formula  symmetry  system  method  remark  result
Ti  P6₃/mmc  (0001) I3 (T2) stacking fault  RPBE on r2SCAN geometries  not checked against measurements  fault energy 335 mJ/m²
Si  -  As_Si–V_Si, charge 0, spin 1/2, about Cs symmetry, nucleus: As with 3 Si at 2.40 to 2.41 Å, part of the defect, 3.75 Å from the atom with the most spin  HSE06  -  quadrupole coupling eQVzz/h of ⁷⁵As -91.7 MHz; field-gradient asymmetry η 0.06; net spin on the atom (in its Voronoi cell) 0.013 electrons; net s spin on the atom (in its PAW sphere) 0.002 electrons; net p spin on the atom (in its PAW sphere) 0.002 electrons; net d spin on the atom (in its PAW sphere) 0.001 electrons